DFT results

Cu4Hg2SnGeSe8 (Amm2)
functional: MACE-MPA-0 (machine-learned potential)
frequency of the lowest Γ-point optical mode (negative values denote imaginary frequencies): 28.15 cm⁻¹

tetragonal Au$_{2}$Cs$_{3}$I (P4/mmm)
functional: PBEsol
frequency of the lowest Γ-point optical mode (negative values denote imaginary frequencies): 28.38 cm⁻¹
mean electronic dielectric constant ε$_{∞}$: 4.812
directionally averaged long-wavelength refractive index: 2.194
n$_{e}$ − n$_{o}$: 0.000